crystal & symmetry & system & method & remark & result \\
\hline
gas-phase reaction Ni(iPr-fmd)2 → Ni(iPr-fmd) + iPr-fmd & - & iPr-fmd: N,N'-diisopropylformamidinato & a collision-limit estimate on r2SCAN-D4//PBE0-D3(BJ) & not checked against measurements; a ground state's spin is unsure & maximum possible log10 k∞ at 200 °C, k∞ in s⁻¹ -17.2; maximum possible log10 k∞ at 300 °C, k∞ in s⁻¹ -10.3; maximum possible log10 k∞ at 400 °C, k∞ in s⁻¹ -5.6 \\
BPSG with an atomic ratio B:P:Si = 3:2:14 (modeled as Si$_{28}$B$_{6}$P$_{4}$O$_{75}$) & - & reaction B-O + H2O → B-OH + H-O of one molecule with one B-O bond, at one 1.36 Å bond picked for a low transition state, with the attacked B bonded to 3 O, and the leaving O to 1 B and 1 Si at an angle of 160° to the bond, with the molecule beside it, before it reacts & r2SCAN+rVV10 & the glass is a bond-switching model & B–O distance (attacked atom to leaving atom) 1.43 Å; separation between the B under attack and the incoming molecule's O 1.59 Å; distance of the transferred hydrogen atom from the molecule's oxygen atom 0.97 Å; d(O_leaving–H_transferred) 2.20 Å \\
L21 SnPt$_{2}$Sc & - & r2SCAN-relaxed structure & HSE06 + Boltzmann transport with a constant mean free path & the same calculation in r2SCAN missed its lab check; the lattice has imaginary phonons at 295 K in one or more functionals & initial slope dρ_H/dB of the ordinary Hall resistivity at 295 K (negative if electron-like) 0.427 ×10⁻¹⁰ m³/C \\
monoclinic (P21/c) Hf0.5Zr0.5O2 with Ca on 6.25% of the cation sites and compensating vacancies on 3.12% of the O sites & - & stress-free, one quasi-random Hf15Zr15Ca2O62 cell & r2SCAN+rVV10 & - & lattice angle β 99.2 deg; volume per cation 34.97 Å3 \\
aqueous cleavage of the Si-O bond of SiF2-O in the ring SiF2O(SiH2O)2 (a cluster model of strained SiO2) by F⁻ & - & plus 3 explicit H2O, etchant conc. 1 M, proceeding associatively & PBE0-D3(BJ)/SMD//B3LYP-D4 & this method missed its lab check & G(reactant complex) − G(separated reactants) at 25 °C 19.9 kJ/mol; ΔG of the first intermediate (adduct) vs. separated reactants at 25 °C 1.8 kJ/mol; relative free energy of TS2 at 25 °C (Si-O bond formation, separated reactants taken as zero) 16.3 kJ/mol; Gibbs free energy change from the separated reactants to the second intermediate, an adduct, at 25 °C 3.1 kJ/mol; TS3 free energy relative to infinitely separated reactants (Si–O scission with 3 H transfers, T = 25 °C) 33.2 kJ/mol; Gibbs energy ΔG of the post-reactive complex relative to the reactants at infinite separation (25 °C) -21.7 kJ/mol \\
pristine monoclinic HfO$_{2}$(001) & - & reacted EtSH (split into C2H5S (on Hf) and H (on O)), adsorbed at an areal density of 0.95/nm² & r2SCAN on r2SCAN+rVV10 geometries & the surface is metastable, as it has a lower form; other products may be lower & adsorbate-induced vacuum level shift relative to the adsorbate-free surface -0.49 eV \\
Ga-Zn-O in the amorphous phase (Ga:Zn at. ratio 1:1) & - & Zn atom (neighbours O at 1.88, 1.94, 1.99 and 2.17 Å; nearest metal Zn at 2.91 Å; 2.65 Å from the defect) at an O vacancy (charge +2; the missing O was bonded to 2 Ga and 1 Zn; nearest metals Zn at 2.7 Å, Ga at 2.7 Å, Ga at 3.1 Å, Zn at 3.7 Å and Ga at 3.8 Å) & r2SCAN & such values missed their lab check; a learned potential made the glass & ⁶⁷Zn quadrupole coupling constant (C_Q) 28.2 MHz; electric-field-gradient (EFG) asymmetry η 0.54 \\
an isolated pair of neutral He and V atoms & - & lowest electronic state found & scalar-relativistic r2SCAN & - & HOMO eigenvalue at an interatomic distance of 0.05 Å -3.87 eV; HOMO eigenvalue at an interatomic distance of 0.07 Å -3.51 eV; HOMO eigenvalue at an interatomic distance of 0.1 Å -3.90 eV; HOMO eigenvalue at an interatomic distance of 0.125 Å -3.59 eV; HOMO eigenvalue at an interatomic distance of 0.15 Å -3.20 eV; HOMO eigenvalue at an interatomic distance of 0.2 Å -2.74 eV \\
gaseous PMe2(iPr) & - & name: isopropyldimethylphosphine & ωB97M-V//ωB97X-D3(BJ) & - & P 3p contribution to the orbital from which the electron is removed in vertical ionisation 65 %; P 3s contribution to the orbital from which the electron is removed in vertical ionisation 12 %; H 1s contribution to the orbital from which the electron is removed in vertical ionisation 12 %; C 2p contribution to the orbital from which the electron is removed in vertical ionisation 10 %; rms radius of the hole orbital for vertical ionization 1.7 Å \\
InMe3 adsorbed on amorphous Al2O3 with 7.2 OH per nm² & - & coverage 0.90 per nm², reacted: split into InC2H6 (on O) and CH3 (on Al), 1 In-C bond opened & r2SCAN+rVV10 & not checked against measurements; one small patch, and a learned potential made the glass; the surface is metastable, as it has a lower form; other products may be lower & ΔE$_{ads}$, reactive, from the gas phase (exothermic < 0) -1.37 eV \\
rutile GeO2 & P42/mnm & Y on Ge's site, in its lowest form at each charge & HSEsol & not checked against measurements & defect relaxation volume in charge state -1 at E$_{F}$ = E$_{VBM}$ 16.0 Å3; relaxation volume for q = -1, E$_{F}$ at the CBM 7.7 Å3; change in formation energy per unit tensile biaxial strain in the (001) plane for charge state -1 with the Fermi level at the valence band maximum -280 meV/%; formation energy change per unit tensile strain under [100] uniaxial stress, q = -1, E$_{F}$ at the valence band maximum -73 meV/% \\
Ni(CH$_{2}$CHCH) adsorbed on the Al(CH$_{3}$)-precovered (6.4 nm⁻²), Al/Ni-terminated NiAl(110) surface & - & 0.94 nm² surface supercell & rev-vdW-DF2 & the layer rearranges into a higher form than its reference, and a lower one may exist; an adsorbed state may be short-lived & r$_{max}$(C–C), adsorbate-internal bonds 1.45 Å \\
reaction Mo((CH3)3CN)2(N(CH3)2)2(g) + 3/2 CH3OH(g) → Mo(s) + 4 HCN(g) + 3/2 CO(g) + 8 CH4(g) & - & - & rev-vdW-DF2 & this method missed its lab check, putting depositions too far uphill & reaction energy (electronic) 4.69 eV; reaction free energy at 200 °C with each gas at 1 bar -3.94 eV; reaction free energy at 300 °C with each gas at 1 bar -5.53 eV; reaction free energy at 400 °C with each gas at 1 bar -7.10 eV \\
beta-silicon nitride & - & Ge$_{Si}$, most stable configuration of each charge state & DD-r2SCAN & not checked against measurements & (-2/0) thermodynamic transition level above the valence band edge 5.38 eV; d(E$_{T}$ − E$_{V}$)/dp, 0/-2 level 7 meV/GPa; d(E$_{C}$ − E$_{T}$)/dp, 0/-2 level 7 meV/GPa \\
adsorbate-free β-Ga$_{2}$O$_{3}$(010) & - & surface Ga atom (bonded to 3 O, and to N of the adsorbate; 0.1 Å above the adsorbate-free surface's top heavy atom) beside the adsorbed product of the step SiMe3(NMe2) → SiMe3* + NMe2*, adsorbed at an areal density of 0.73/nm² & r2SCAN ΔSCF on r2SCAN+rVV10 geometries & its lab check passed, but had no case like this; the surface is metastable, as it has a lower form; its calibration, in a metal, may not carry over; the product may have lower forms & Ga 2p3/2 core-electron binding energy (CEBE) from the adsorbate-free substrate's vacuum level on a scale anchored to one measured line 1123.68 eV \\
La,Ce-codoped t-Hf$_{0.5}$Zr$_{0.5}$O$_{2}$ (P42/nmc) with 12.5% La and 6.25% Ce on the cation sublattice and 3.12% of O sites vacant for charge compensation & - & zero pressure, one Hf$_{13}$Zr$_{13}$La$_{4}$Ce$_{2}$O$_{62}$ SQS & LDA & not checked against measurements; the tetragonal cell is distorted, and is tetragonal only on average & mean electronic dielectric constant 5.46 \\